{"compound": "Ga₂LaPd", "space_group": "Cmcm", "method": "PET-MAD-S 1.6 (machine-learned potential)", "remark": "without LO-TO splitting", "ω_max(Γ) [1/cm]": 195}
{"compound": "Br₆OsTl", "space_group": "R-3m", "method": "PBEsol", "volume [Å³ per atom]": 29.7}
{"compound": "Al₂Ni₅Pd", "space_group": "I4/mmm", "method": "PET-OMat-S (machine-learned potential)", "single-crystal elastic constant C44 [GPa]": 112.2, "VRH Poisson's ratio": 0.318, "aggregate compressional wave velocity VP [km/s]": 5.923, "transverse sound velocity vt of the polycrystalline aggregate [km/s]": 3.061, "elastic Debye temperature θD [K]": 446.8}
{"compound": "CCdN₂", "space_group": "P6₃/mmc", "method": "r²SCAN", "remark": "doubtful", "CBM effective mass [mₑ]": 0.61}